{"formula": "Ra2LaCu2TaO8", "sg": "P4/mmm, no. 123", "xc": "r²SCAN+U", "distance to the convex hull [meV atom⁻¹]": 0.0, "ρ [g cm⁻³]": 8.64, "E_form (SOC) [eV per atom]": -2.667}
{"formula": "La-Pd-Ag-Sn compound LaPdAgSn2", "sg": "I-4m2, no. 119", "xc": "DFT-r2SCAN", "interband part of Im ε(ω) at a photon energy of 3 eV": 9.7, "interband part of Im ε(ω) at a photon energy of 5 eV": 9.0}
{"formula": "Co5Pt2", "sg": "C2/m", "xc": "DFT-r2SCAN", "ρλ product along the least favorable axis [×10⁻¹⁶ Ω m²]": 9.73, "spin polarisation of the current [%]": 46}
{"formula": "C4H14Li2O12P4", "sg": "C2/c, no. 15", "xc": "DFT-HSE06", "theoretical energy gap [eV]": 7.5}